Formula; Theory; Remark; Log10 of the desorption rate constant in s⁻¹ (200 °C); Log10 of the desorption rate constant in s⁻¹ (300 °C); Log10 of the desorption rate constant in s⁻¹ (400 °C)
MoBr4 adsorbed on Mo(321); detailed balance with unit sticking on r2SCAN+rVV10//rev-vdW-DF2; the same calculation in rev-vdW-DF2 missed its lab check on binding energies; -54.6; -42.0; -33.1
CH2NH_ads on iridium (111); detailed balance with unit sticking on optB88-vdW//rev-vdW-DF2; the same calculation in rev-vdW-DF2 missed its lab check on binding energies; -0.2; 2.9; 5.2
CH3F_ads on rhodium (111); detailed balance with unit sticking on r2SCAN+rVV10//rev-vdW-DF2; "the same calculation in rev-vdW-DF2 missed its lab check on binding energies; the slab's lower magnetic state isn't used"; 10.9; 11.4; 11.7
adsorbed SiHF3 on silicon-terminated MoSi2(10-11) (hexagonal polymorph); detailed balance with unit sticking on rev-vdW-DF2; this method missed its lab check on binding energies; 13.1; 13.3; 13.5